First-principles data

We ran HSEsol on spinel ZnSc₂S₄ and found that its net magnetic moment μ is 0.00 Bohr magnetons per atom.